| formula | space group | case | functional | remark | result |
|---|---|---|---|---|---|
| ordered Zn₀.₇₅Hg₀.₂₅Se | Fmm2, orthorhombic | Aem2 order | PBE0 | - | calculated energy band gap 2.25 eV |
| CsRbCdFeH₆ | P3m1, trigonal | on the lattice of CsRbMgFeH6 | N12-SX | doubtful | m_h* (harmonic average over directions) 7.490 mₑ |
| BaMg₂Si₂O₇ | C2/c, monoclinic | +4.5% biaxial strain in the (001) plane | PET-MAD-S 1.6 (machine-learned potential) | - | wavenumber of the lowest-lying optical phonon at the Brillouin zone centre (negative if imaginary) 43.60 1/cm |
| LiRhNiGa | F4̄3m, cubic | - | PBEsol | - | formation energy from the elements -0.45 eV per atom |